AgCuS [#63] was studied in r²SCAN, where its formation energy per atom equals -0.18 eV atom⁻¹. hexagonal K$_{3}$Bi [#194] was studied in HSE06, where its formation energy per atom equals -0.44 eV atom⁻¹. Experiment gives it a formation enthalpy of -226.4 kJ/mol. Within r2SCAN+rVV10, Ca$_{7}$Se$_{6}$Cl$_{2}$ [#225] is found to have a computed smallest valence-to-conduction band separation at the same k-point of 1.96 eV. Ba(OH)Cl·2H$_{2}$O [#38] was studied in r2SCAN+rVV10, where its mass density equals 2.85 g/cm3, its energy relative to the most stable decomposition products equals 42 meV atom⁻¹ and its E$_{coh}$ per atom equals 3.96 eV atom⁻¹. Within r2SCAN+rVV10, Cs$_{3}$LiAg$_{2}$Bi$_{2}$ [#12] is found to have a mean atomic volume of 38.2 Å³/atom. Within PBE, MnB [#141] is found to have a largest atomic magnetic moment of 1.65 μ_B, a magnetic polarization J of 1.17 T, an abs(P(E$_{F}$)) of 26 % and an energy advantage of parallel spin alignment over the best alternative arrangement of 2 meV per magnetic atom. Experimentally, MnB (Pnma) has a saturation moment per atom of 0.97 μB (0 K). Cd$_{3}$Mn$_{2}$O$_{5}$ [#12] was studied in r2SCAN+U, where its formation energy per atom equals -1.56 eV atom⁻¹. Within r2SCAN+rVV10, LiBaP [#194] is found to have a net magnetization of 0.00 Bohr magnetons per atom.